Calculated properties

## FeAl6Si2 in P-62m, (10-10) surface, 5.8 Å film
PBEsol+SOC results
net magnetization: 0.07 μ_B/atom

## CoNi2Zn in P4/mmm, (110) surface, 3.6 Å film
optPBE-vdW results
net magnetization: 0.65 μ_B/atom

## plutonium ruthenium silicide (PuRu2Si2) in I4/mmm, tetragonal
LDA results
net magnetization: 1.00 μ_B/atom

## silver manganese bromide (AgMnBr3) in C2/m, monoclinic
SOGGA results
net magnetization: 1.00 μ_B/atom